Computed values

When Cs2K2OCl2 (I4/mmm) is calculated with r2SCAN+rVV10, the zz component of the Cl electric-field-gradient tensor in its principal axis system is -0.89 ×10²¹ V/m², the EFG asymmetry (Cl) is 0.00, the magnitude of the Cl quadrupole coupling constant is 1.77 MHz and the highest nuclear quadrupole resonance frequency of chlorine is 0.883 MHz. When AsBa2BiCa2O (I4mm) is calculated with r2SCAN+rVV10, the zz component of the O electric-field-gradient tensor in its principal axis system is 0.67 ×10²¹ V/m², the EFG asymmetry (O) is 0.00, the magnitude of the O quadrupole coupling constant is 0.413 MHz and the highest nuclear quadrupole resonance frequency of oxygen is 0.124 MHz. When BiCa3Sb (Pmmn) is calculated with r2SCAN+rVV10, the zz component of the Bi electric-field-gradient tensor in its principal axis system is -21.0 ×10²¹ V/m², the EFG asymmetry (Bi) is 0.62, the magnitude of the Bi quadrupole coupling constant is 215 MHz, the highest nuclear quadrupole resonance frequency of bismuth is 34.6 MHz, the zz component of the Sb electric-field-gradient tensor in its principal axis system is -4.09 ×10²¹ V/m² and the EFG asymmetry (Sb) is 0.09. We ran r²SCAN on Sr2PN3 (Cmce) and found that its zz component of the P electric-field-gradient tensor in its principal axis system is -5.78 ×10²¹ V/m² and its EFG asymmetry (P) is 0.52. When KSeO2F (P21/m) is calculated with r²SCAN, the zz component of the K electric-field-gradient tensor in its principal axis system is -1.01 ×10²¹ V/m², the EFG asymmetry (K) is 0.01, the magnitude of the K quadrupole coupling constant is 1.48 MHz, the highest nuclear quadrupole resonance frequency of potassium is 0.739 MHz, the zz component of the Se electric-field-gradient tensor in its principal axis system is -40.2 ×10²¹ V/m² and the EFG asymmetry (Se) is 0.87. We ran r²SCAN on CuH6IrLi2 (P-3m1) and found that its zz component of the Li electric-field-gradient tensor in its principal axis system is 0.159 ×10²¹ V/m², its EFG asymmetry (Li) is 0.00, its magnitude of the Li quadrupole coupling constant is 0.154 MHz, its highest nuclear quadrupole resonance frequency of lithium is 0.077 MHz, its zz component of the Cu electric-field-gradient tensor in its principal axis system is -10.5 ×10²¹ V/m² and its EFG asymmetry (Cu) is 0.00. When MnSb4 (C2/m) is calculated with r2SCAN+rVV10, the zz component of the Mn electric-field-gradient tensor in its principal axis system is -2.26 ×10²¹ V/m², the EFG asymmetry (Mn) is 0.73, the magnitude of the Mn quadrupole coupling constant is 18.0 MHz and the highest nuclear quadrupole resonance frequency of manganese is 4.98 MHz. When Mo4MnSiB2 (I4/mcm) is calculated with r²SCAN, the zz component of the Mo electric-field-gradient tensor in its principal axis system is -6.28 ×10²¹ V/m², the EFG asymmetry (Mo) is 0.10, the magnitude of the Mo quadrupole coupling constant is 3.34 MHz, the highest nuclear quadrupole resonance frequency of molybdenum is 1.00 MHz, the zz component of the Mn electric-field-gradient tensor in its principal axis system is 0.92 ×10²¹ V/m² and the EFG asymmetry (Mn) is 0.87. We ran r²SCAN on Au3LaSi2 (C2/m) and found that its zz component of the La electric-field-gradient tensor in its principal axis system is -2.72 ×10²¹ V/m², its EFG asymmetry (La) is 0.63, its magnitude of the La quadrupole coupling constant is 13.5 MHz and its highest nuclear quadrupole resonance frequency of lanthanum is 2.78 MHz. When Al5IrPtSr (Imm2) is calculated with r²SCAN, the zz component of the Sr electric-field-gradient tensor in its principal axis system is 7.92 ×10²¹ V/m², the EFG asymmetry (Sr) is 0.25, the magnitude of the Sr quadrupole coupling constant is 58.4 MHz and the highest nuclear quadrupole resonance frequency of strontium is 9.68 MHz. We ran r²SCAN on MnPd5Sn (P4/mmm) and found that its zz component of the Mn electric-field-gradient tensor in its principal axis system is -0.39 ×10²¹ V/m², its EFG asymmetry (Mn) is 0.00, its magnitude of the Mn quadrupole coupling constant is 3.13 MHz, its highest nuclear quadrupole resonance frequency of manganese is 0.938 MHz, its zz component of the Sn electric-field-gradient tensor in its principal axis system is -8.20 ×10²¹ V/m² and its EFG asymmetry (Sn) is 0.00. We ran r²SCAN on InNbO4 (Cmmm) and found that its zz component of the In electric-field-gradient tensor in its principal axis system is 9.30 ×10²¹ V/m², its EFG asymmetry (In) is 0.37, its magnitude of the In quadrupole coupling constant is 174 MHz, its highest nuclear quadrupole resonance frequency of indium is 28.6 MHz, its zz component of the Nb electric-field-gradient tensor in its principal axis system is -11.5 ×10²¹ V/m² and its EFG asymmetry (Nb) is 1. When As2CaZr (R-3m) is calculated with r²SCAN, the zz component of the Ca electric-field-gradient tensor in its principal axis system is -0.07 ×10²¹ V/m², the EFG asymmetry (Ca) is 0.00, the magnitude of the Ca quadrupole coupling constant is 0.072 MHz, the highest nuclear quadrupole resonance frequency of calcium is 0.016 MHz, the zz component of the Zr electric-field-gradient tensor in its principal axis system is -2.06 ×10²¹ V/m² and the EFG asymmetry (Zr) is 0.00. We ran r²SCAN on Rh5Pd (Cmmm) and found that its zz component of the Pd electric-field-gradient tensor in its principal axis system is -0.37 ×10²¹ V/m², its EFG asymmetry (Pd) is 0.52, its magnitude of the Pd quadrupole coupling constant is 5.96 MHz and its highest nuclear quadrupole resonance frequency of palladium is 1.71 MHz. We ran r²SCAN on MgPrSi2 (I4_1/amd) and found that its zz component of the Mg electric-field-gradient tensor in its principal axis system is 0.38 ×10²¹ V/m², its EFG asymmetry (Mg) is 0.40, its magnitude of the Mg quadrupole coupling constant is 1.85 MHz and its highest nuclear quadrupole resonance frequency of magnesium is 0.539 MHz. We ran r2SCAN+U on Fe2GaO9Sr3 (P-3m1) and found that its zz component of the Fe electric-field-gradient tensor in its principal axis system is 0.31 ×10²¹ V/m², its EFG asymmetry (Fe) is 0.00, its zz component of the Ga electric-field-gradient tensor in its principal axis system is -0.27 ×10²¹ V/m², its EFG asymmetry (Ga) is 0.00, its magnitude of the Ga quadrupole coupling constant is 1.11 MHz and its highest nuclear quadrupole resonance frequency of gallium is 0.555 MHz.